DFT results

## amorphous Hf0.5Si0.5O1.22N0.52 on GaN
r2SCAN with hybrid band edges results
remark: a learned potential made the glass; this method failed a lab check: barrier for electrons
electron barrier: 2.20 eV

## EuRuSi2 (europium ruthenium silicide) (space group P21/m)
r2SCAN results
formation energy: -0.8 eV per atom

## Pm-3m MgPd(110) on C2/c SrSiO3(11-1)
r2SCAN+rVV10 results
remark: this method failed a lab check: work of separation
work of separation: 0.735 J/m²

## P6/mmm NbAu2(11-20) on Fm-3m PbS(100)
r2SCAN+rVV10 with HSE06 band edges results
remark: this method failed a lab check: a barrier's change between two metals on one substrate
hole barrier: 0.269 eV

## TiO2 (112) (I41/amd)/SrTiO3 (100) (Pm-3m)
r2SCAN+rVV10 with HSE06 band edges results
valence offset (film less substrate): -0.332 eV
conduction offset (film less substrate): -0.0753 eV
experimental value: the interface of SrTiO3 with TiO2 (anatase): valence band offset = 0.2 eV (TiO2's edge is the higher)

## CdZn7Se8 (cadmium zinc selenide) (space group F-43m)
HSE06 results
complexity factor of the holes in HSE06: 1.9
hole mass in HSE06, in the lightest direction: 0.71 mₑ
hole mass in HSE06, in the heaviest direction: 0.71 mₑ
least vertical distance from the holes' band to the next, near its edge, in HSE06: 0.00 eV
assured complexity factor of the holes in HSE06: 1.9
assured density-of-states mass of the holes in HSE06: 1.09 mₑ

## ThTe (100) (Pm-3m) on top of MoSe2 (0001) (P63/mmc)
r2SCAN+rVV10 results
remark: this method failed a lab check: work of separation
work of separation: 1.68 J/m²

## Hf3ZrO8 (hafnium zirconium oxide) (space group P2), (010) surface plane
r2SCAN results
surface energy: 1.4 J/m²

## OsAl2 (001) (I4/mmm)/SnO2 (100) (P42/mnm)
r2SCAN+rVV10 with HSE06 band edges results
valence offset (film less substrate): 2.95 eV
conduction offset (film less substrate): 1.13 eV

## monolayer WSSe (S side down)/Co (0001)
r2SCAN+rVV10 results
unrelaxed work of separation: 1.12 J/m²
spacing: 2.26 Å
work function of the contact: 5.14 eV
change of vacuum level on adding the sheet: -1.23 eV

## monolayer GeH stacked on monolayer Bi2Te3
HSE06 with r2SCAN's spin-orbit shift results
calculated upper sheet's gap: 1.95 eV

## monolayer ZrNCl/Fe (110)
r2SCAN+rVV10 results
unrelaxed work of separation: 0.428 J/m²
spacing: 2.87 Å
work function of the contact: 5.09 eV
change of vacuum level on adding the sheet: -0.395 eV

## GeTe (11-20) (R3m) on top of SrO (100) (Fm-3m)
r2SCAN+rVV10 results
work of separation: 0.363 J/m²
shortest distance across: 3.47 Å
interface dipole: 0.661 eV

## monolayer CaFI stacked on monolayer MgPSe3
HSE06 with r2SCAN's spin-orbit shift results
calculated lower sheet's gap: 3.04 eV
calculated upper sheet's gap: 5.25 eV

## monolayer InSe/Ti (10-10)
r2SCAN+rVV10 with HSE06 band edges results
remark: the sheet didn't stay whole; this method failed a lab check: a barrier's change between two contacts, against spectra
electron barrier: 0.926 eV
hole barrier: 1.49 eV

## Pb (111) on a ZrO2 (101) (tetragonal zirconia type) substrate
r2SCAN+rVV10 with HSE06 band edges results
electron barrier: 1.30 eV